Calculated properties

| crystal | symmetry | method | remark | result |
|---|---|---|---|---|
| trigonal Al3 F4 S4 Sc1 | P3m1 | r2SCAN+rVV10 | doubtful | reciprocal of the direction-averaged inverse hole effective mass 3.039 m₀ |
| tetragonal As1 Co1 Zr1 | P4/nmm | HISS | - | average volume per atom 17.4 Å3/atom |
| rhombohedral Nb7 Rh6 | R3̄m | r2SCAN | - | volumetric mass density 10.03 g/cc; mean distance to the closest neighbouring atom 2.627 angstrom; lattice parameter along the a axis 5.235 angstrom; c lattice constant 26.53 angstrom; average first-shell bond length around the Nb site 2.955 angstrom |
| WPt6Zn | P4/mmm | SevenNet-0 (machine-learned potential) | - | formation energy from the elements -0.34 eV atom⁻¹ |
| tetragonal Ru1 Ta5 W4 | P4/mmm | PET-OMat-S (machine-learned potential) | without LO-TO splitting | ω_max(Γ) 205 cm⁻¹ |
| orthorhombic Cu1 Pd1 Pt1 Sc1 | Pmmm | r2SCAN | - | DOS within ~0.2 eV of E_F 0.174 states/eV per atom; average band velocity magnitude at E_F 5.015 10⁵ m/s |
| tetragonal Ca1 Co1 Ga2 Mg1 | P4/mmm | PET-OMat-S (machine-learned potential) | without LO-TO splitting | ω_max(Γ) 405 cm⁻¹ |
| Li2FeGeSe4 | Pmn21 | PET-OMat-S (machine-learned potential) | - | lowest zone-centre optic mode frequency (negative when imaginary) 50.34 cm⁻¹ |